Simulation summary

* BAl3Sb2As2 in Cmm2: HSE12s calculated VBM–CBM gap 0.4 eV
* InAlCs<sub>2</sub>C<sub>4</sub>O<sub>12</sub> in P-1: SCAN (remark: doubtful) conduction-band effective mass 1.04 m_0
* GaCu<sub>2</sub>PdSc<sub>4</sub> in R-3m: PET-OMAD-S (machine-learned potential) elastic constant C<sub>44</sub> 38.34 GPa, Poisson's ratio (Voigt–Reuss–Hill average) 0.306, isotropic aggregate V<sub>P</sub> 5.080 km s⁻¹, shear sound speed (polycrystalline) 2.684 km s⁻¹, Debye temperature Θ<sub>D</sub> from the average sound velocity 346.0 K
* Sc3RuIr2Al3 in P-62m, -3.6% uniaxial strain along [0001]: vdW-DF3-opt1 atomic volume 16 Å3/atom
* Al<sub>5</sub>NiPt<sub>2</sub>Co<sub>2</sub> in Amm2, uniaxial [010] strain of +2.4%, laterally clamped: HSE06 calculated VBM–CBM gap 0.0 eV
* Sc<sub>2</sub>Sr<sub>3</sub>O<sub>6</sub> in I4/mmm, shear strain of +6.75% between the [100] and [001] directions: r2SCAN hole effective mass (harmonic mean over directions) 1.304 m_0, strain energy 10.64 meV/atom, τ<sub>shear</sub> 3.322 GPa
* CdPb3SSe3 in Imm2, Imm2 order with 50% unlike pairs: r2SCAN hole effective mass (harmonic mean over directions) 0.155 m_0, median optical excitation energy 3.153 eV, energy relative to the Amm2 ordering 8.875 meV/atom
* In<sub>3</sub>AlGe<sub>4</sub>O<sub>14</sub> in R-3m: HSE06 atomic volume 10 Å3/atom